First-principles data

formula & space group & method & Zn vacancy migration barrier [eV] \\
\hline
Zn3Sb4O6F6 & I-43m & r2SCAN (on a learned potential's structures, which DFT didn't relax again where its forces were small, with any size correction from that potential's own relaxations) & 1.41 \\